P-4m2 phase of InAlP₂ in which tin substitutes for 12.5% of the aluminum atoms (1.4×10²¹ dopants per cm³), atomically ordered alloy, neutral dopants on a regular lattice, r2SCAN cell of the dopant-free crystal, SOC off
functional: HSE06 on r2SCAN geometries
remark: not checked against measurements; unreliable, as the coarse k-mesh may polarize the carriers falsely; its carriers are neither clearly free nor bound
valence-band-edge spin splitting ΔEv (minority − majority): 0.034 eV
difference in conduction band edge energy between spin channels (minority minus majority): 0.042 eV